{"formula": "orthorhombic Ba₂(BO₃)(NO₃)", "sg": "Pmmn", "case": "compare: mixture", "xc": "PBEsol against the same mixture", "E(compound) − E(competing-phase mixture) in PBEsol [meV per atom]": 62}
{"formula": "tetragonal MnHf₃N₃", "sg": "P4/mmm", "case": "compare: mixture", "xc": "PBEsol against the same mixture", "E(compound) − E(competing-phase mixture) in PBEsol [meV per atom]": 15}
{"formula": "orthorhombic Sr(OH)F·H₂O", "sg": "Pmc2₁", "case": "compare: mixture", "xc": "PBEsol against the same mixture", "E(compound) − E(competing-phase mixture) in PBEsol [meV per atom]": 23}
{"formula": "rhombohedral MgZnTi₂O₆", "sg": "R3", "case": "compare: mixture", "xc": "PBEsol against the same mixture", "E(compound) − E(competing-phase mixture) in PBEsol [meV per atom]": 4}
{"formula": "tetragonal Cs₂SrF₄", "sg": "I4/mmm", "case": "compare: mixture", "xc": "PBEsol against the same mixture", "E(compound) − E(competing-phase mixture) in PBEsol [meV per atom]": 19}
{"formula": "orthorhombic K₃Na₂Lu₇O₁₃", "sg": "Pmn2₁", "case": "compare: mixture", "xc": "PBEsol against the same mixture", "E(compound) − E(competing-phase mixture) in PBEsol [meV per atom]": 31}
{"formula": "monoclinic GeB₄O₈", "sg": "C2/c", "case": "compare: mixture", "xc": "PBEsol against the same mixture", "E(compound) − E(competing-phase mixture) in PBEsol [meV per atom]": 64}
{"formula": "orthorhombic Be₂₈Al₃C₁₄N₃", "sg": "Imm2", "case": "compare: mixture", "xc": "PBEsol against the same mixture", "E(compound) − E(competing-phase mixture) in PBEsol [meV per atom]": 32}
{"formula": "orthorhombic Y₂Rh₃PtSi₄", "sg": "Ibam", "case": "compare: mixture", "xc": "PBEsol against the same mixture", "E(compound) − E(competing-phase mixture) in PBEsol [meV per atom]": 19}
{"formula": "triclinic PtBrCl", "sg": "P1̄", "case": "compare: mixture", "xc": "PBEsol against the same mixture", "E(compound) − E(competing-phase mixture) in PBEsol [meV per atom]": 43}
{"formula": "cubic LiTl₂GaF₆", "sg": "Fm3̄m", "case": "compare: mixture", "xc": "PBEsol against the same mixture", "E(compound) − E(competing-phase mixture) in PBEsol [meV per atom]": -1}
{"formula": "monoclinic La(OH)₃·5H₂O", "sg": "Cm", "case": "compare: mixture", "xc": "PBEsol against the same mixture", "E(compound) − E(competing-phase mixture) in PBEsol [meV per atom]": -3}
{"formula": "orthorhombic RbCu₂Br₃", "sg": "Cmcm", "case": "compare: mixture", "xc": "PBEsol against the same mixture", "E(compound) − E(competing-phase mixture) in PBEsol [meV per atom]": 4}
{"formula": "monoclinic Sc₄N₂S₃", "sg": "C2/m", "case": "compare: mixture", "xc": "PBEsol against the same mixture", "E(compound) − E(competing-phase mixture) in PBEsol [meV per atom]": 53}
{"formula": "Ta2CN2", "sg": "P-3m1", "case": "compare: mixture", "xc": "PBEsol against the same mixture", "E(compound) − E(competing-phase mixture) in PBEsol [meV per atom]": 389}
{"formula": "Sr(N3)2", "sg": "Fddd", "case": "compare: mixture", "xc": "PBEsol against the same mixture", "E(compound) − E(competing-phase mixture) in PBEsol [meV per atom]": 9}
{"formula": "rhombohedral YAc₃Te₆", "sg": "R3̄c", "case": "compare: mixture", "xc": "PBEsol against the same mixture", "E(compound) − E(competing-phase mixture) in PBEsol [meV per atom]": 33}
{"formula": "rhombohedral Ti₂B₂C", "sg": "R3̄m", "case": "compare: mixture", "xc": "PBEsol against the same mixture", "E(compound) − E(competing-phase mixture) in PBEsol [meV per atom]": 1}
{"formula": "Hf9Se", "sg": "P-6m2", "case": "compare: mixture", "xc": "PBEsol against the same mixture", "E(compound) − E(competing-phase mixture) in PBEsol [meV per atom]": 38}
{"formula": "rhombohedral ScAlN₂", "sg": "R3̄m", "case": "compare: mixture", "xc": "PBEsol against the same mixture", "E(compound) − E(competing-phase mixture) in PBEsol [meV per atom]": 136}
{"formula": "orthorhombic chromium trioxide", "sg": "Ama2", "case": "compare: mixture", "xc": "PBEsol against the same mixture", "E(compound) − E(competing-phase mixture) in PBEsol [meV per atom]": -152}
{"formula": "rhombohedral Li₂AuCl₃", "sg": "R3̄m", "case": "compare: mixture", "xc": "PBEsol against the same mixture", "E(compound) − E(competing-phase mixture) in PBEsol [meV per atom]": 45}
{"formula": "cubic Li₂AgBi", "sg": "F4̄3m", "case": "compare: mixture", "xc": "PBEsol against the same mixture", "E(compound) − E(competing-phase mixture) in PBEsol [meV per atom]": 8}
{"formula": "MAX-phase Mo₂GaC", "case": "compare: mixture", "xc": "PBEsol against the same mixture", "E(compound) − E(competing-phase mixture) in PBEsol [meV per atom]": 17}